{"compound": "non-crystalline Al2O3 with 7.2 surface OH groups per square nanometer", "system": "reaction C2H2N3* + H* → triazole at a full inhibitor layer of 1,2,4-triazole (bound by triazole + OH* → C2H2N3* + H2O; 2.7 per nm²), surface cell area 1.11 nm²", "method": "r2SCAN+rVV10", "remark": "one patch of a glass that a learned potential made; the slab has a lower form", "dTS(H–N) of the bond formed in the reaction [Å]": 1.24, "dTS(O–H) of the bond cleaved in the reaction [Å]": 1.45, "TS imaginary frequency (lower bound) [cm⁻¹]": 1137}
{"compound": "wurtzite GaN with 12.5% Mg and 12.5% Ti on the cation sublattice", "system": "zero pressure, one Ga36Mg6Ti6N48 SQS, single-domain state", "method": "DFT-r2SCAN", "remark": "not checked against measurements", "piezoelectric modulus e33 [C/m2]": 1.03, "piezoelectric modulus e31 [C/m2]": -0.41, "piezoelectric modulus e15 [C/m2]": -0.22, "e31,f [C/m2]": -0.76}
{"compound": "transition state of the gas-phase protolysis Ru(CH3)Cp(CO)2 + HCl → RuCpCl(CO)2 + CH4", "system": "step 1 of 2 along the singlet reaction coordinate", "method": "ωB97X-D3(BJ)", "hydrogen–carbon distance for the bond that the reaction forms [Å]": 1.35, "H-C Mayer bond order (bond formed by the reaction)": 0.41}
{"compound": "reaction Ir(C2H4)(acac)* → Ir(acac)* + C2H4* on Ir(111)", "system": "acac: acetylacetonate", "method": "optB88-vdW//rev-vdW-DF2", "remark": "the same calculation in rev-vdW-DF2 missed its lab check; the barrier may be too low, as DFT didn't follow the whole path", "activation energy from the adsorbed reactant [eV]": 0.79}
{"compound": "CO adsorbed on the clean W(110) surface", "system": "associative (non-dissociative) adsorption at 0.88 nm⁻²", "method": "RPA@PBEsol//r2SCAN+rVV10", "remark": "not checked against measurements; the RPA's k-mesh may be too coarse", "adsorption energy (negative if bound) [eV]": -1.48}
{"compound": "Ta", "space_group": "P42/mnm", "system": "interstitial copper diffusion", "method": "RPBE on r2SCAN geometries", "remark": "not checked against measurements", "transition-state solution energy of Cu, highest saddle, vs. elemental bulk Cu [eV]": 3.29}
{"compound": "non-crystalline InGaZnO4 formed by cooling at 3 kelvin per picosecond", "system": "O atom (bonded to 2 In and 1 Ga; 2.73 Å from the defect) at an O vacancy holding one H (charge +1; as H on metal; the missing O was bonded to 1 In and 2 Ga; nearest metals Ga at 1.5 Å, Ga at 2.0 Å, In at 2.5 Å, In at 3.2 Å and Ga at 3.6 Å)", "method": "DFT-r2SCAN", "remark": "such values missed their lab check; a learned potential made the glass; includes a lasting rearrangement of the glass", "C_Q (e²qQ/h) of ¹⁷O [MHz]": 5.27, "ηQ": 0.70}
{"compound": "amorphous In-Ga-Zn oxide (In:Ga:Zn = 5:1:3)", "system": "O atom (bonded to 3 In and 1 Zn; to 2 In and 2 Zn without the defect; 3.86 Å from the defect) at interstitial H (charge -1; as a hydroxyl; nearest metals Zn at 2.7 Å, In at 2.8 Å, In at 2.8 Å, In at 2.8 Å and Zn at 2.9 Å)", "method": "DFT-r2SCAN", "remark": "such values missed their lab check; a learned potential made the glass; it may ionize in a larger cell; metals trap two of the electrons, and in HSE06 such forms are almost never as stable as charge +1; includes a lasting rearrangement of the glass", "C_Q (e²qQ/h) of ¹⁷O [MHz]": 2.62, "ηQ": 0.43}
{"compound": "amorphous In-Ga-Zn-O (In:Ga:Zn = 1:3:2)", "system": "In atom (bonded to 5 O; 2.78 Å from the defect) at interstitial H (charge -1; as a hydroxyl; nearest metals Zn at 2.2 Å, Ga at 2.5 Å, Ga at 2.7 Å, In at 2.8 Å and Ga at 3.0 Å)", "method": "LAK on r2SCAN geometries", "remark": "such values missed their lab check, which had only other elements; a learned potential made the glass; it may ionize in a larger cell; metals trap two of the electrons, and in HSE06 such forms are almost never as stable as charge +1; includes a lasting rearrangement of the glass", "¹¹⁵In NMR quadrupolar coupling parameter C_Q [MHz]": 193}
{"compound": "NbAs", "space_group": "I41md", "system": "freestanding 0.59-nm-thick (001)-oriented thin film, 4 atomic planes, different top and bottom terminations (top: Nb), ordered array of 8.3 O adatoms per nm² on the upper surface", "method": "RPBE on rescaled r2SCAN geometries", "remark": "this method missed its lab check on elements' work functions", "WF (avg. of top and bottom faces) [eV]": 5.05}
{"compound": "substitutional Cu at a site 2.4 Å below the Al(111) surface", "method": "r2SCAN+rVV10 on rescaled rev-vdW-DF2 geometries", "remark": "the same calculation in rev-vdW-DF2 missed its lab check on pure metals", "reaction energy ΔE for host + Cu(s) → Cu-substituted host + Al(s) [eV]": -0.02, "energy of segregation from the corresponding site 4.7 Å deep to this site (negative if favorable) [eV]": -0.01}
{"compound": "Al(CH3)I2 on Mo(111)", "method": "r2SCAN+rVV10//rev-vdW-DF2", "remark": "the same calculation in rev-vdW-DF2 missed its lab check", "adsorption energy E_ads (negative = bound) [eV]": -4.52, "formation energy referenced to solid Al and gas-phase CH4, HI and H2 [eV]": -5.85}